{"compound": "Mg3Pt3Zn2", "space_group": "#71", "system": "+1.5% isotropic strain within the (001) plane", "method": "TASK", "N(E) within ~0.2 eV of E_F [states/eV per atom]": 0.228}
{"compound": "MoAl4", "space_group": "#87", "method": "HSE", "N(E) within ~0.2 eV of E_F [states/eV per atom]": 0.390}
{"compound": "KTcCl6", "space_group": "R-3m", "system": "+3.38% shear strain between [1-100] and [11-20]", "method": "GGA-PBEsol", "N(E) within ~0.2 eV of E_F [states/eV per atom]": 1.297, "total energy per atom referenced to zero strain [meV/atom]": 0.197, "shear stress component [GPa]": 0.093}
{"compound": "Ca4Ni4AlCd", "space_group": "#47", "system": "using the Ca4Pt4AlCd cell parameters", "method": "AM05", "remark": "doubtful", "N(E) within ~0.2 eV of E_F [states/eV per atom]": 0.544}
{"compound": "Zr3Sn3Ta2N2", "space_group": "#69", "method": "GGA-PBEsol", "N(E) within ~0.2 eV of E_F [states/eV per atom]": 0.560, "Voigt–Reuss–Hill shear modulus [GPa]": 63.28, "E_Hill [GPa]": 164.8, "polycrystalline Poisson's ratio ν (Hill average)": 0.303, "polycrystalline P-wave velocity [km s⁻¹]": 4.869, "S-wave velocity of the polycrystalline material [km s⁻¹]": 2.591}
{"compound": "Ti3Ga5", "space_group": "#47", "method": "AM05", "N(E) within ~0.2 eV of E_F [states/eV per atom]": 0.542}
{"compound": "α-TiCu4", "system": "+3% isotropic strain within the (001) plane", "method": "mBEEF", "N(E) within ~0.2 eV of E_F [states/eV per atom]": 0.443}
{"compound": "A15 Nb3Sn", "method": "GGA-PBEsol", "N(E) within ~0.2 eV of E_F [states/eV per atom]": 1.488}
{"compound": "LaCe2In2", "space_group": "#44", "system": "+1.6% axial strain in the [100] direction", "method": "MS-PBEl", "N(E) within ~0.2 eV of E_F [states/eV per atom]": 1.413, "degree of spin polarisation around E_F [%]": 54.29, "maximum spin magnetic moment on a single atom [μ_B]": 0.877}
{"compound": "Ba2PtNiO6", "space_group": "#225", "method": "r²SCAN", "N(E) within ~0.2 eV of E_F [states/eV per atom]": 0.428, "degree of spin polarisation around E_F [%]": -98.54, "maximum spin magnetic moment on a single atom [μ_B]": 1.730}
{"compound": "HfPd2Co", "space_group": "#123", "method": "GGA-PBEsol", "N(E) within ~0.2 eV of E_F [states/eV per atom]": 0.710, "mean Fermi speed [10⁵ m/s]": 2.383, "degree of spin polarisation around E_F [%]": -82.25, "maximum spin magnetic moment on a single atom [μ_B]": 0.808, "E_MAE (easy axis > 0) [meV/atom]": -0.028, "uniaxial magnetocrystalline anisotropy constant K_u (positive for easy axis) [MJ/m³]": -0.313}
{"compound": "LaCuZn2Si", "space_group": "#44", "method": "mBEEF", "N(E) within ~0.2 eV of E_F [states/eV per atom]": 0.360}
{"compound": "Ta3VIr2", "space_group": "#42", "system": "using the Ta3VCo2 cell parameters", "method": "vdW-DF3-opt1", "N(E) within ~0.2 eV of E_F [states/eV per atom]": 0.729}
{"compound": "Nb5Se4", "space_group": "#87", "method": "HSE12s", "N(E) within ~0.2 eV of E_F [states/eV per atom]": 0.404}
{"compound": "CaYLi2In2", "space_group": "#164", "method": "r²SCAN+SOC", "N(E) within ~0.2 eV of E_F [states/eV per atom]": 0.584}
{"compound": "Pd4Au5", "space_group": "#139", "method": "WC", "N(E) within ~0.2 eV of E_F [states/eV per atom]": 0.514}
{"compound": "Os2Fe4GaSn", "space_group": "#38", "system": "+1.2% isotropic strain within the (010) plane", "method": "LAK", "N(E) within ~0.2 eV of E_F [states/eV per atom]": 0.416, "degree of spin polarisation around E_F [%]": -24.30, "maximum spin magnetic moment on a single atom [μ_B]": 2.930}
{"compound": "YPt2B2C", "space_group": "#139", "system": "-2% axial strain in the [001] direction", "method": "r²SCAN+SOC", "N(E) within ~0.2 eV of E_F [states/eV per atom]": 0.325, "total energy per atom referenced to zero strain [meV/atom]": 5.023, "σ_uniaxial (tensile > 0) [GPa]": -6.203}
{"compound": "GaPdMn2N", "space_group": "#123", "method": "LDA (VWN)", "remark": "not the ground state", "N(E) within ~0.2 eV of E_F [states/eV per atom]": 0.633, "degree of spin polarisation around E_F [%]": -28.42, "maximum spin magnetic moment on a single atom [μ_B]": 1.862}
{"compound": "Co3Pt2Al3", "space_group": "R-3m", "system": "on the lattice of Co3Pt2Ni3", "method": "GGA-PBEsol", "N(E) within ~0.2 eV of E_F [states/eV per atom]": 0.855, "degree of spin polarisation around E_F [%]": -54.26, "maximum spin magnetic moment on a single atom [μ_B]": 1.446}
{"compound": "Au4AgGa", "space_group": "#65", "method": "HSE12", "remark": "doubtful: it relaxed to a cell whose proportions differ from the given one's by over 8%", "N(E) within ~0.2 eV of E_F [states/eV per atom]": 0.251}
{"compound": "NbWMo", "space_group": "#156", "system": "at a pressure of 16 GPa", "method": "r²SCAN", "N(E) within ~0.2 eV of E_F [states/eV per atom]": 0.443, "mean Fermi speed [10⁵ m/s]": 8.640, "ΔH relative to C2/m [meV/atom]": -5.79}
{"compound": "ScIrPdB2", "space_group": "#119", "method": "GGA-PBEsol", "N(E) within ~0.2 eV of E_F [states/eV per atom]": 0.307, "Voigt–Reuss–Hill shear modulus [GPa]": 131.4, "E_Hill [GPa]": 332.1, "elastic stiffness coefficient c11 [GPa]": 377.6, "elastic stiffness coefficient c12 [GPa]": 206.6, "elastic stiffness coefficient c13 [GPa]": 140.1}
{"compound": "LuTeSe2O", "space_group": "#129", "method": "SCAN", "N(E) within ~0.2 eV of E_F [states/eV per atom]": 0.141}